Calculated properties

| Crystal | Space group | System | Functional | Remark | Result |
|---|---|---|---|---|---|
| CoCsC4O4 | #82 | neutral missing Co atom, calculated in a cell of 40 atoms | evGW@r2SCAN | - | calculated largest eigenvalue gap in the neighborhood of the Fermi level 3.276 eV; calculated E_gap (HOMO-LUMO) 3.115 eV |
| CoRhMgSi | #216 | neutral antisite Mg on the Co sublattice, relative to the pure elements, supercell of 32 atoms | MS-B86bl | doubtful: it includes the strain energy of another functional's geometry | ΔE_f 1.8 eV |
| Cu4ScLa | #191 | neutral antisite Sc on the La sublattice, relative to the pure elements, supercell of 24 atoms | r2SCAN+SOC | doubtful: it includes the strain energy of another functional's geometry | ΔE_f 0.7 eV |
| ZrTa3C4 | I4/mmm | neutral C vacancy (next to 5 Ta and 1 Zr), 40-atom cell, from the pure elements | r2SCAN+D3(BJ)+SOC | doubtful: it includes the strain energy of another functional's geometry | ΔE_f 0.8 eV |
| Heusler AlCu2Ti | - | Hg on the Al site, 1 out of 8 | PBEsol | - | density of states within about 0.4 eV of the Fermi energy 0.437 states/eV per atom |
| ordered YAs0.5Sb0.5 | #194 | (11-20)-oriented surface, 6.2 Å thick layer | HSEsol | doubtful: this k-mesh is coarse for a metal | VBM depth below vacuum 4.3 eV |
| BeHg3S4 | P-43m | - | SevenNet-0 (machine-learned potential) | - | G_VRH 20.48 GPa; Young's modulus (Voigt–Reuss–Hill average) 54.51 GPa; stiffness matrix element C11 71.11 GPa; stiffness matrix element C12 44.82 GPa; stiffness matrix element C44 27.58 GPa; max. Γ phonon freq. (computed cell) 455.9 cm⁻¹ |
| Au3Al2 | R-3m | neutral Al-on-Au antisite (12-fold site), 35-atom cell, Au-rich | r2SCAN+SOC | doubtful: it includes the strain energy of another functional's geometry | ΔE_f 0.7 eV |
| dibarium nitride (Ba2N) | #166 | (11-20)-oriented surface, 5.9 Å thick layer | PBEsol | - | mean nearest-neighbour (NN) spacing 2.488 Å; separation of the film's two opposite outermost atomic planes 4.169 Å; shortest interatomic distance 2.420 Å |
| CaRb2Cl2I2 | #139 | - | HSE06 | - | V/N 39 A^3/atom |
| Al5AgW2Ti | #42 | (010)-oriented surface, 13.5 Å thick layer | r2SCAN+rVV10 | doubtful: it includes the strain energy of another functional's geometry | E_surf 2.0 J/m^2 |
| L21 InAg2Er | - | (110)-oriented surface, 7.3 Å thick layer | PBEsol | - | E_surf 1.0 J/m^2 |